Computed values

PbH$_{3}$Br [Cmc2$_{1}$], under an applied pressure of 7.5 GPa by HSE06+D3 -> longest Br bond length in the first coordination shell 2.957 Å, (V − V$_{0}$)/V$_{0}$ -28.05 %
Ta2Ti2S6TeSe [Cm] by PET-OMAD-S (machine-learned potential) -> V/N 20.1 Å³/atom
LaClAt2 [R3m] by rev-vdW-DF2 -> harmonic mean of the directional hole effective masses 0.480 m₀
In3Al3N5Sb [P3m1] by DFT (LDA) -> density of states within about 0.4 eV of the Fermi energy 0.115 states/eV per atom
Cs$_{2}$AgSiBr$_{5}$Cl [I4mm] by DFT-r2SCAN -> density 4.507 g/cm³, average distance from each atom to its closest neighbor 2.797 Å, lattice parameter a 7.614 Å, lattice parameter c 10.64 Å, ⟨d$_{NN}$⟩ (Si site, 6-fold coordination) 2.543 Å
In$_{3}$BN$_{4}$ [Imm2] by DFT-HSE06 -> calculated band gap 0.94 eV
Ba4HgPb2 [R-3m] by DFT (LDA) (remark: doubtful) -> harmonic mean of the directional hole effective masses 0.120 m₀
Ni$_{5}$Ag$_{4}$ [I4/m] by EAM (force field) -> V/N 14.4 Å³/atom
Cs$_{3}$ReH$_{6}$ [Fm$\bar{3}$m] by DFT (LDA) -> density of states within about 0.2 eV of the Fermi energy 0.664 states/eV per atom, spin polarization around the Fermi energy -100 %, largest atomic spin magnetic moment 1.210 μB
1T-NbTe$_{2}$, -1.6% [11$\bar{2}$0] uniaxial strain by PBEsol+D3(BJ)-ATM -> calculated band gap 0.00 eV [expt.: unstrained NbTe2 (C2/m): band gap = 0 eV (a metal, no gap)]
Ti$_{2}$Cu$_{3}$ [I4/mmm], under biaxial strain of +0.5% in the (001) plane by HISS (remark: doubtful: the k-mesh, or the interpolation on it, may be too coarse) -> largest atomic spin magnetic moment 0.797 μB
Ru$_{2}$N [I4$_{1}$/amd] by DFT (LDA) -> ΔH$_{f}$ 0.30 eV atom⁻¹
NaAgF3 [Pm-3m] by r2SCAN+rVV10 -> calculated band gap 0.00 eV
SrIr3Zn2 [P6/mmm] by SCAN+rVV10 (remark: doubtful: it includes the strain energy of another functional's geometry) -> ΔH$_{f}$ -0.25 eV atom⁻¹
AuGaSnSe4 [I-4] by DFT-HSE06 -> conduction-band effective mass 0.15 m₀
BaSrHgGe [F$\bar{4}$3m] by DFT-PBEsol -> Poisson's ratio (Voigt–Reuss–Hill average) 0.244, longitudinal acoustic velocity (polycrystalline average) 3.095 km/s, isotropic aggregate V$_{S}$ 1.800 km/s, θ$_{D}$ from elastic constants 189.4 K
FePt6In [P4/mmm] by BEEF-vdW -> density of states within about 0.2 eV of the Fermi energy 0.830 states/eV per atom, spin polarization around the Fermi energy 1.64 %, largest atomic spin magnetic moment 3.334 μB, orbital magnetic moment of the most magnetic element 0.050 μB
Ni$_{3}$Pt$_{4}$Cu [P4/mmm], +1% [001] uniaxial strain by DFT-HSE06 -> calculated band gap 0.00 eV
Mg$_{6}$Ir$_{2}$Ag [P$\bar{3}$m1] by MS2 -> calculated band gap 0.00 eV
WCo$_{3}$ [Pm$\bar{3}$n] by TASK -> density of states within about 0.2 eV of the Fermi energy 0.666 states/eV per atom, spin polarization around the Fermi energy -90.73 %, largest atomic spin magnetic moment 1.268 μB
Sc$_{4}$C$_{3}$ [I$\bar{4}$3d], under biaxial strain of +1.5% in the (001) plane by DFT-HSE06 -> calculated band gap 1.06 eV
C$_{6}$H$_{28}$N$_{6}$S$_{6}$Si$_{2}$ [P$\bar{1}$] by DFT-r2SCAN -> lowest Γ-point phonon frequency excluding acoustic modes (imaginary reported as negative) 42.81 cm⁻¹, mean electronic dielectric constant ε$_{∞}$ 3.086, direction-averaged n(0) 1.757
A15 Nb$_{3}$Al [Pm$\bar{3}$n], -1.5% [001] uniaxial strain by DFT-r2SCAN -> V/N 17.4 Å³/atom
W2Mo3Ni [Cm] by MACE-MPA-0 (machine-learned potential) -> ΔH$_{f}$ 0.26 eV atom⁻¹